DFT results

1. ScRu6P4 [P-6m2]: AM05 theoretical band gap 0.0 eV
2. MnFe2Si [Fm-3m], +1.6% biaxial strain in the (110) plane, other dimensions held: HSE06 theoretical band gap 0.0 eV
3. CoNi3Pd2 [P3m1], fixed CoNi3Cu2 cell: LDA theoretical band gap 0.0 eV
4. MoCu4Al3 [P4/mmm], fixed MoRu4Al3 cell: PBEsol+SOC theoretical band gap 0.0 eV